- B adatom on Au(111): transition-state theory on PBEsol with r2SCAN+rVV10's prefactor (remark: the same calculation in r2SCAN+rVV10 missed its lab check on barriers) Γ_hop per path in the easiest direction at 25 °C 1.5e+10 s⁻¹, Γ_hop per path in the easiest direction at 100 °C 6.3e+10 s⁻¹, Γ_hop per path in the easiest direction at 250 °C 3.1e+11 s⁻¹, Γ_hop per path in the easiest direction at 400 °C 7.7e+11 s⁻¹
- HfO2 (hafnium oxide) (Pca21), Va_{O}–Si_{Hf} complex, defect charge -1, S = 1/2, O position (3 × Hf, d_avg = 2.10 Å), ~C1 point symmetry: DD-PBE0 on HSE06 geometries (remark: the electron may be partly the host's own) summed spin population Σρ(Hf) 0.20 electrons, summed spin population Σρ(O) 0.31 electrons, summed spin population Σρ(Si) 0.49 electrons
- BP (boron phosphide) (F-43m), O substituting for P at the (111) coherent twin boundary, rotational twin, defect charge q = +1: DFT-r2SCAN Bader charge of O at the site nearest the fault plane -1.50 e, d_min(O–X) at the site nearest the fault plane, X = any neighboring atom 1.658 Å, oxygen Bader net charge away from the fault (bulk-like site) -1.50 e, dNN(O) far from the fault 1.668 Å
- 9.8 H atoms nm⁻² on initially bare Si0.5Ge0.5(100) with p(2×2) buckled dimers, removal of one surface atom as SiH4(g), A = 1.23 nm² per surface cell: rev-vdW-DF2//r2SCAN+rVV10 (remark: not checked against measurements; a rebuilt layer, which a real surface needn't reach; an upper bound; one random arrangement of the alloy) removal energy of the most easily removed site found, with surface species providing any ligands 2.65 eV